DFT results

individual Ag adatom at the Ir(111) B-step with triangular microfacets
functional: r2SCAN+rVV10
distance to the nearest Ir atom (at the step's foot): 2.75 Å
Bader charge (at the step's foot): 0.21 e
magnitude of its Hirshfeld spin moment (at the step's foot): 0.00 μB